First-principles data

## tetragonal Cu2RuO5 (I4mm)
r2SCAN+U+rVV10 results
exfoliation energy: 11.6 meV/Å²